{"compound": "LiFeF₄", "space_group": "C2/c, #15", "method": "r2SCAN+U", "elastic constant C11 [GPa]": 105, "elastic constant C12 [GPa]": 28.8, "elastic constant C13 [GPa]": 16.7, "elastic constant C22 [GPa]": 47.1, "elastic constant C23 [GPa]": 23.9, "elastic constant C33 [GPa]": 80.0}
{"compound": "LaYAs₂", "space_group": "P4/mmm, #123", "method": "r2SCAN+rVV10", "CIELAB lightness": 65, "CIELAB a*": 2, "b* coordinate in CIELAB colour space": -2, "C*_ab": 2}
{"compound": "LaPt₂Ge₃", "space_group": "I4/mmm, #139", "method": "r2SCAN", "mean imaginary part of the interband dielectric function from 800 to 2500 nm": 27}
{"compound": "ordered SrRh₂Sb₀.₅As₁.₅", "space_group": "P-4m2, #115", "method": "r2SCAN", "Rh–As nearest-neighbor distance [Å]": 2.48, "Rh–Sb nearest-neighbor distance [Å]": 2.57, "Sr–Rh nearest-neighbor distance [Å]": 3.33}
{"compound": "Ru₂Rh₄Pd", "space_group": "R-3m, #166", "method": "r2SCAN", "average volume per atom [Å^3/atom]": 13.8}
{"compound": "Dy₂ReB₆", "space_group": "Pbam, #55", "method": "r2SCAN", "Fermi-level DOS projected onto Dy 5d orbitals (per eV per Dy atom)": 0.15, "Fermi-level DOS projected onto Re 5d orbitals (per eV per Re atom)": 0.79, "Fermi-level DOS projected onto B 2p orbitals (per eV per B atom)": 0.082}
{"compound": "C22H24N2NiO8", "space_group": "P-1", "method": "r2SCAN+rVV10", "energy above the hull (EAH) [meV atom⁻¹]": 151, "cohesive energy [eV per atom]": 4.98, "crystal density [g/cc]": 1.71}
{"compound": "ordered Hf₀.₅Ti₀.₅Au₂", "space_group": "P4/mmm, #123", "method": "r2SCAN", "formation energy from the elements [eV per atom]": -0.54}